DFT results

Formula	Space group	Method	Remark	Result
KMnO2	Pmn2_1, No. 31	r²SCAN+rVV10	-	maximum local magnetic moment 3.18 Bohr magnetons; saturation magnetisation μ_0M_s 0.00 T; FM stabilisation energy against the most favourable competing order -75 meV per magnetic atom
Sr2ScUO6	Fm-3m, No. 225	r²SCAN	-	maximum local magnetic moment 0.86 Bohr magnetons; saturation magnetisation μ_0M_s 0.00 T; FM stabilisation energy against the most favourable competing order 0.0 meV per magnetic atom
SrRuVO5	C2/c	r²SCAN	-	maximum local magnetic moment 0.45 Bohr magnetons; saturation magnetisation μ_0M_s 0.11 T; modulus of the electron spin polarization P(EF) 37 %; FM stabilisation energy against the most favourable competing order 14.1 meV per magnetic atom
Pb4Fe3O8	Amm2, No. 38	r²SCAN+U	-	maximum local magnetic moment 3.87 Bohr magnetons; saturation magnetisation μ_0M_s 0.05 T; FM stabilisation energy against the most favourable competing order -172.3 meV per magnetic atom
Rb2RuO4	Pnma, No. 62	r²SCAN	-	maximum local magnetic moment 0.79 Bohr magnetons; saturation magnetisation μ_0M_s 0.00 T; FM stabilisation energy against the most favourable competing order -4 meV per magnetic atom
LuY2H4	R-3m	r²SCAN	-	maximum local magnetic moment 0.05 Bohr magnetons; saturation magnetisation μ_0M_s 0.05 T; modulus of the electron spin polarization P(EF) 10 %; FM stabilisation energy against the most favourable competing order 10 meV per magnetic atom
Cs2PdPb4	I4/mcm, No. 140	r²SCAN+rVV10	-	maximum local magnetic moment 0.02 Bohr magnetons; saturation magnetisation μ_0M_s 0.01 T; modulus of the electron spin polarization P(EF) 33 %; FM stabilisation energy against the most favourable competing order 4 meV per magnetic atom
Rb2NaCrI6	P-3m1, No. 164	r²SCAN	-	maximum local magnetic moment 3.12 Bohr magnetons; saturation magnetisation μ_0M_s 0.00 T; FM stabilisation energy against the most favourable competing order -3 meV per magnetic atom
Mn3Fe2O8	C2/m, No. 12	r²SCAN+U	-	maximum local magnetic moment 3.73 Bohr magnetons; saturation magnetisation μ_0M_s 0.08 T; FM stabilisation energy against the most favourable competing order -156 meV per magnetic atom
CeCoAl6	P4/mmm, No. 123	r²SCAN	-	maximum local magnetic moment 0.83 Bohr magnetons; saturation magnetisation μ_0M_s 0.00 T; modulus of the electron spin polarization P(EF) 0.0 %; FM stabilisation energy against the most favourable competing order -15 meV per magnetic atom
BaCoN	Pnma, No. 62	r²SCAN	the magnetic order is undecided	maximum local magnetic moment 1.54 Bohr magnetons; saturation magnetisation μ_0M_s 0.33 T; modulus of the electron spin polarization P(EF) 54 %; FM stabilisation energy against the most favourable competing order 3 meV per magnetic atom
Ba2GdNbO6	I4/m	PBE	-	maximum local magnetic moment 6.78 Bohr magnetons; saturation magnetisation μ_0M_s 0.52 T; FM stabilisation energy against the most favourable competing order 0.0 meV per magnetic atom